Calculations on a surface Ir atom (bonded to O and 9 Ir, and to Ru of the adsorbate; 1.2 Å below the adsorbate-free surface's top heavy atom) beside the adsorbed product of the step Ru(EtCp)2 → Ru(EtCp)* + EtCp* on Ir(111), with a quarter layer of O in fcc hollows (2×2) (coverage 0.98 per nm²) with r²SCAN+rVV10 (remark: the product may have lower forms) yield a r(Ir-O) of 2.05 angstrom, a shortest Ir-Ir bond distance of 2.60 angstrom, a longest Ir-Ir bond distance of 2.83 angstrom and a substrate–adsorbate bond distance d(Ir–Ru) of 2.58 angstrom.